DFT results

* non-crystalline SiO2 with F, in reconstructed form, one impact of a neutral 35 eV Ar atom, incident along the normal, aimed at a point 0.1 Å from the highest atom, which is F, on a line that passes 0.10 Å from F 0.8 Å above the top and 1.02 Å from Si 0.4 Å below the top, slab at 0 K: r²SCAN (remark: not checked against measurements; a longer run might end differently; the slab is thin for this impact; one trajectory, not a mean; a learned potential made the glass) ΔE from the pre-impact slab and free projectile to the relaxed slab and everything that left it, at rest 4.72 eV
* reaction Ni(acac)2* → Ni(CH3C(O)CHC(CH2)O)(acac)* + H* on Ni/Si-terminated NiSi(111) precovered with 1.3 acac per nm², 1.54 nm² cell, acac: acetylacetonate: rev-vdW-DF2 (remark: this method missed its lab check on clean surfaces' barriers; it binds differently on the clean surface) TS energy shift, covered minus clean surface, gas-referenced 1.40 eV